DFT results

compound  space group  case  method  remark  result
trirutile NiTa2O6  -  Ag substituting for Ta (AgTa), 25% Ag  PBEsol+SOC  doubtful: the moment doesn't fit the electron count, so bands are partly filled on this k-mesh  total spin magnetic moment of the cell 1.169 Bohr magnetons; maximum atom-resolved spin moment 0.730 Bohr magnetons; maximum absolute local orbital moment 0.101 Bohr magnetons
Ba3MnSn2O9  P-3m1, #164  -  PBEsol+DMFT  -  largest paramagnetic-state d-shell local moment at long times 3.021 Bohr magnetons; instantaneous d-shell moment (maximum over sites) 3.218 Bohr magnetons
InGaPAs  P2  Cd substituting for In (site 1 of 2), 1 in 6  r2SCAN+rVV10  doubtful: it includes the strain energy of another functional's geometry  substitutional energy 1.07 eV
LaZnAs2  -  (100) film, about 8 Å thick (on the ordered crystal's own axes)  r2SCAN  -  electronic density of states near the Fermi level (within about 0.2 eV) 0.182 states/eV per atom
Mg3PtGa3Ge2  P-62m  (10-10) surface, 11.7 Å film  r2SCAN+D3(BJ)  -  surface energy γ 1.05 J m⁻²
CaCuBi  P4/nmm, #129  -  TM  -  theoretical band gap 0.00 eV
PtCu6 (10-11) surface  R-3, #148  12.9 Å film  MS0  doubtful: it includes the strain energy of another functional's geometry  surface energy γ 1.77 J m⁻²
AuIn8Bi2 (1 0 0) surface  C2/m, #12  8.5 Å film  MVS  -  electron work function 3.73 eV
LaHCl2  R3m  sheet, 2 layers  HISS+SOC  -  ionization potential 8.88 eV
Mg3Ir2RhGa3 (10-10) surface  P-62m, #189  12.6 Å film  PBEsol  -  surface energy γ 1.70 J m⁻²
Ca6AgGa5  Cmmm, #65  -  MACE-MPA-0 (machine-learned potential)  -  GH 25.88 GPa; Hill-averaged Young's modulus 62.03 GPa; polycrystalline Poisson's ratio ν (Hill average) 0.198; vL (polycrystal) 4.217 km s⁻¹; speed of sound (shear waves, polycrystal) 2.587 km s⁻¹; θD^el 291.0 K
Nb2Co2SiGe  P-4m2, #115  -  revTPSS  doubtful  mh* (harmonic average over directions) 0.585 m_0
Co5Ni2  C2/m  -  vdW-DF2  -  electronic density of states near the Fermi level (within about 0.2 eV) 1.035 states/eV per atom; spin polarisation in the vicinity of the Fermi level -69.81 %; maximum atom-resolved spin moment 1.602 Bohr magnetons
L12 TaRh3 (1 1 1) surface  -  8.9 Å film  r2SCAN+SOC  -  electron work function 4.93 eV
BaSr2Cu  R3m, #160  K substituting for Sr (KSr) (site 2 of 2), 1 in 14  mBEEF  -  electronic density of states near the Fermi level (within about 0.4 eV) 1.010 states/eV per atom
beta-Ti3Au  Pm-3n  -  r2SCAN+SOC  -  electronic density of states near the Fermi level (within about 0.4 eV) 0.987 states/eV per atom
SnGeSi4  I-4m2  (100) surface, 4.0 Å film, hydrogen-capped  r2SCAN  -  CBM depth below vacuum 3.11 eV
reidite (ZrSiO4)  I4_1/a, #88  B substituting for Si (BSi), 1 in 10  r2SCAN  -  substitutional energy 4.62 eV
CuGeAsS  R3m  (11-20) surface, 7.6 Å film  HSE06  -  theoretical band gap 1.07 eV
half-Heusler MgCuSb (1 1 0) surface  F-43m, #216  4.4 Å film  r2SCAN  -  mean nearest-neighbour (NN) spacing 2.546 angstrom; geometric slab thickness excluding atomic radii 2.248 angstrom; shortest interatomic distance 2.511 angstrom
KBiSeTe  R3m, #160  -  HSE06  -  length of lattice vector a 4.408 angstrom; cell length c 24.05 angstrom; density 5.598 g/cm^3; mean nearest-neighbour (NN) spacing 3.105 angstrom; shortest interatomic distance 2.995 angstrom
Fe2Co5Ni3  P3m1, #156  -  EAM (force field)  -  bulk elastic modulus 164 GPa
GaAlAsSb (1 0 0) surface  Pmm2, #25  10.5 Å film  WC  -  CBM depth below vacuum 4.11 eV
SrZn2  P6_3/mmc, #194  -  PBEsol  -  length of lattice vector a 5.770 angstrom; cell length c 8.890 angstrom; density 5.659 g/cm^3; mean nearest-neighbour (NN) spacing 2.879 angstrom; shortest interatomic distance 2.705 angstrom